DFT results

Mo6BC3 in Amm2, #38; DFT (LDA); density of states within about 0.2 eV of the Fermi level 0.551 states/eV per atom
Ga2In2N3Sb in Pm, #6; PBE+D3(BJ); density of states within about 0.2 eV of the Fermi level 0.146 states/eV per atom
Nb2Si in P-3m1, #164; DFT-PBEsol; density of states within about 0.2 eV of the Fermi level 0.523 states/eV per atom; mean Fermi velocity 5.727 10⁵ m/s; Drude plasma energy (mean over directions) 5.489 eV; Drude plasma energy (in the basal plane) 5.757 eV; Drude plasma energy (along c) 4.910 eV; resistivity times mean free path, ρλ (mean over directions) 11.03 10⁻¹⁶ Ω m²
Zn5NiMn4 in Cmmm, #65, biaxial ε∥ = +2%, (001) plane; DFT-PBEsol; density of states within about 0.2 eV of the Fermi level 0.655 states/eV per atom; spin polarisation near the Fermi level -35.36 %; largest spin moment on one atom 2.788 μB; energy relative to the unstrained cell 1.101 meV/atom; mean in-plane stress, positive in tension 0.872 GPa
VZrCN in P4/mmm, #123, lattice parameters set to ZrNbCN values; DFT-PBEsol; density of states within about 0.2 eV of the Fermi level 0.612 states/eV per atom; mean Fermi velocity 3.947 10⁵ m/s; spin polarisation near the Fermi level 20.65 %; shear modulus (Hill average) 144.1 GPa; Young's modulus (Hill average) 342.2 GPa; elastic constant C11 404.4 GPa
RuAlN in P4/nmm; optB86b-vdW; density of states within about 0.2 eV of the Fermi level 0.366 states/eV per atom
SnCuO2, two-dimensional (2D) nanosheet, uniaxial strain εyy = +1.6%, y in-plane and ⊥ shortest lattice vector; DFT-PBEsol (remark: doubtful); density of states within about 0.2 eV of the Fermi level 0.278 states/eV per atom
MoW2Ge2Si4 in Cm, #8, -4.5% [010] uniaxial strain; DFT-PBEsol; density of states within about 0.2 eV of the Fermi level 0.205 states/eV per atom; energy relative to the unstrained cell 33.60 meV/atom; uniaxial stress, positive in tension -16.94 GPa
TiN in P63/mmc, #194; PBE+SOC; density of states within about 0.2 eV of the Fermi level 0.544 states/eV per atom
Pt3S2Se4 in P-3m1, +1.5% uniaxial strain along [11-20], other dimensions held; PBE+D3(BJ) (remark: doubtful); density of states within about 0.2 eV of the Fermi level 0.180 states/eV per atom
Si5C in I-4m2, #119, -2% [001] uniaxial strain; DFT-r2SCAN; density of states within about 0.2 eV of the Fermi level 0.030 states/eV per atom
VSeTe, sheet; DFT-PBE; density of states within about 0.2 eV of the Fermi level 0.301 states/eV per atom; spin polarisation near the Fermi level -18.57 %; largest spin moment on one atom 0.866 μB